DFT results

Within r2SCAN meta-GGA, the O atom (of those within 4 Å) whose 1s level changes most at an O vacancy holding one H (charge -1; with two electrons trapped on metals) in amorphous InGaZnO4 of low density (4.75 g/cm³) (remark: such values missed their lab check; a learned potential made the glass; most sites may ionize in a larger cell; some sites aren't minima in HSE06; some sites include a lasting rearrangement of the glass; most sites are probably less stable than at charge +1) is found to have a mean absolute value of C_Q(O-17) over the 3 sites bonded to 2 In, 1 Ga plus 1 Zn of 2.53 MHz. The O atom (of those within 4 Å) whose 1s level changes most at an O vacancy holding one H (charge -1; with two electrons trapped on metals) in amorphous In-Ga-Zn oxide (In:Ga:Zn = 2:1:1) was studied in r2SCAN meta-GGA (remark: such values missed their lab check; a learned potential made the glass; most sites may ionize in a larger cell; some sites aren't minima in HSE06; some sites include a lasting rearrangement of the glass; most sites are probably less stable than at charge +1), where its average absolute quadrupolar coupling constant C_Q of O-17, 5 sites bonded to 3 In equals 5.33 MHz, its average absolute ¹⁷O quadrupole coupling constant C_Q for the 3 sites where O is bonded to 3 In and 1 Zn equals 2.06 MHz and its mean absolute value of C_Q(O-17) over the 5 sites bonded to 1 In, 1 Ga plus 1 Zn equals 4.31 MHz. The O atom (of those within 4 Å) whose 1s level changes most at an O vacancy (charge +2) in non-crystalline In–Ga–Zn oxide with [In]:[Ga]:[Zn] = 5:1:6 was studied in HSE06 on r²SCAN geometries (remark: such values missed their lab check; a learned potential made the glass; some sites aren't minima in HSE06; some sites include a lasting rearrangement of the glass), where its mean absolute value of C_Q(O-17) over the 5 sites bonded to 1 In, 1 Ga plus 2 Zn equals 2.89 MHz and its average absolute ¹⁷O quadrupole coupling constant C_Q for the 5 sites where O is bonded to 1 In and 3 Zn equals 2.38 MHz. A hydroxyl's O at interstitial H (charge -1; with two electrons trapped on metals) in non-crystalline In–Ga–Zn oxide with [In]:[Ga]:[Zn] = 4:2:3 was studied in HSE06 on r²SCAN geometries (remark: such values missed their lab check; a learned potential made the glass; most sites may ionize in a larger cell; some sites include a lasting rearrangement of the glass; most sites are probably less stable than at charge +1), where its average absolute ¹⁷O quadrupole coupling constant C_Q for the 6 sites where O is bonded to 2 In and 1 Zn equals 5.30 MHz. Within HSE06 on r²SCAN geometries, the O atom (of those within 4 Å) whose 1s level changes most at an O vacancy holding one H (charge +1) in non-crystalline In–Ga–Zn oxide with [In]:[Ga]:[Zn] = 1:3:6 (remark: such values missed their lab check; a learned potential made the glass; some sites include a lasting rearrangement of the glass) is found to have an average absolute ¹⁷O quadrupole coupling constant C_Q for the 8 sites where O is bonded to 1 Ga and 3 Zn of 3.32 MHz and a mean absolute value of C_Q(O-17) over the 3 sites bonded to 1 In, 1 Ga plus 2 Zn of 2.66 MHz. Within r2SCAN meta-GGA, a hydroxyl's O at interstitial H (charge -1; with two electrons trapped on metals) in non-crystalline In–Ga–Zn oxide with [In]:[Ga]:[Zn] = 10:1:1 (remark: such values missed their lab check; a learned potential made the glass; most sites may ionize in a larger cell; some sites aren't minima in HSE06; most sites include a lasting rearrangement of the glass; most sites are probably less stable than at charge +1) is found to have an average absolute ¹⁷O quadrupole coupling constant C_Q for the 8 sites where O is bonded to 2 In and 1 Zn of 5.46 MHz and an average absolute quadrupolar coupling constant C_Q of O-17, 10 sites bonded to 3 In of 5.41 MHz. Within LAK on r²SCAN geometries, the O atom (of those within 4 Å) whose 1s level changes most at an O vacancy (charge +2) in indium gallium oxide (amorphous, 1 In per 1 Ga) (remark: such values missed their lab check; a learned potential made the glass; some sites aren't minima in HSE06; some sites include a lasting rearrangement of the glass) is found to have an unsigned ¹⁷O QCC (C_Q), avg. of 38 sites of 3.72 MHz, a minimum magnitude of the ¹⁷O quadrupolar coupling constant C_Q over 38 sites of 1.48 MHz, a greatest magnitude of C_Q = e²qQ/h for ¹⁷O among 38 sites of 6.50 MHz, a spread (1 s.d.) in the absolute value of the nuclear quadrupole coupling constant C_Q of ¹⁷O among 38 sites of 1.44 MHz, an average absolute ¹⁷O quadrupole coupling constant C_Q for the 10 sites where O is bonded to 2 In and 1 Ga of 4.99 MHz and an average absolute ¹⁷O quadrupole coupling constant C_Q for the 3 sites where O is bonded to 2 In and 2 Ga of 2.68 MHz. A hydroxyl's O at interstitial H (charge +1) in amorphous In-Ga-Zn oxide (In:Ga:Zn = 1:2:1) was studied in r2SCAN meta-GGA (remark: such values missed their lab check; a learned potential made the glass; some sites include a lasting rearrangement of the glass), where its average absolute ¹⁷O quadrupole coupling constant C_Q for the 3 sites where O is bonded to 2 In and 1 Zn equals 5.95 MHz, its average absolute ¹⁷O quadrupole coupling constant C_Q for the 5 sites where O is bonded to 1 In and 1 Ga equals 5.81 MHz and its mean absolute value of C_Q(O-17) over the 3 sites bonded to 1 In, 1 Ga plus 1 Zn equals 5.26 MHz.